We ran rSCAN on Fe3NiSb4 (iron nickel antimonide) (P2/m, no. 10) and found that its magnetic moment is 0.7 μB per atom.
When Cd4NiSe5 (cadmium nickel selenide) (R3m, no. 160) (at 2 GPa) is calculated with GGA-PBE, the magnetic moment is 0.1 μB per atom.
When VAsH (Immm, no. 71) (constrained to the VAsF lattice) is calculated with GGA-PBEsol, the magnetic moment is 0.0 μB per atom.
When LiNiO2 (Fd-3m) is calculated with GGA-PBEsol, the magnetic moment is 0.2 μB per atom.
We ran GGA-PBE on TaVS2 (R-3m) (remark: doubtful) and found that its magnetic moment is 0.2 μB per atom.
When Cr4MnSi3 (chromium manganese silicide) (I4/mcm, no. 140) is calculated with GGA-PBE, the magnetic moment is 0.8 μB per atom.
We ran PBE+U on Ca2Ti4V2O13 (calcium titanium vanadium oxide) (C2/m, no. 12) and found that its magnetic moment is 0.2 μB per atom.
When Mn2IrCo intermetallic (C2/m, no. 12) (at 2.5 GPa) is calculated with DFT-LDA (remark: not the ground state), the magnetic moment is 0.0 μB per atom.